First-principles data

The boron-germanium pair (B_Si–Ge_Si) in beta-Si3N4 (charge state -1) was studied in DFT (r2SCAN), where its Bader charge of N (one atom 0.9 Å from the defect's centre) equals -2.02 e, its Bader charge of N (one atom 1.9 Å from the defect's centre) equals -2.27 e, its Bader charge of N (mean over 2 atoms 2.5 Å from the defect's centre) equals -2.11 e, its Bader charge of Si (one atom 2.6 Å from the defect's centre) equals 3.10 e, its Bader charge of N (mean over 2 atoms 2.7 Å from the defect's centre) equals -2.28 e and its Bader charge of N (one atom 3.1 Å from the defect's centre) equals -2.13 e.